Calculated properties

fcc palladium hydride / optB86b-vdW / isotropic shear modulus: 40.0 GPa / isotropic Young's modulus: 112 GPa / isotropic Poisson's ratio: 0.400 / elastic constant C11: 215 GPa / elastic constant C12: 173 GPa / elastic constant C13: 173 GPa